1. N on Si's site near the interface of SiO2 on Si(001) (model 3), in the silicon, 3.9 Å away from interface 1: TASK (remark: one site in one model; one charge is only metastable; the same calculation in HSE06 missed its lab check) ε(+1/0) − E<sub>VBM</sub>, Si -0.37 eV
2. O vacancy near the interface of HfO2/SiO2 on Si(001) (model 2), in amorphous HfO<sub>2</sub>, 1.1 Å away from interface 3, which is the second interface between SiO<sub>2</sub> and HfO<sub>2</sub>, with 2 bonds to Hf and 1 to Si: r²SCAN (remark: one site in one model; includes a wider rearrangement of the stack; not converged with the cell's size; a lower structure may be missing; the same calculation in HSE06 missed its lab check) ε(+2/0) − E<sub>VBM</sub>, Si 0.38 eV